formula & method & remark & activation energy for migration of the Ga–vacancy pair on Au sites [eV] \\
\hline
bulk diffusion of Ga in fcc Au & RPBE & the same calculation in r2SCAN missed its lab check & 0.30 \\